Calculated properties

PBEsol gives cubic tetranickel nitride [Pm-3m] a bulk modulus B of 236 GPa.